First-principles data

Crystal  Symmetry  Method  Remark  Result
CuMg11Ni12O24  P-1  r2SCAN+U  -  largest local moment 1.70 μ_B; spontaneous magnetization 0.00 T; lowest energy among non-FM spin configurations, referenced to FM -95 meV per magnetic atom
KLaO4Si (010) surface  Pnma  DFT (r2SCAN)  may be polar  surface energy per unit area 0.96 J/m2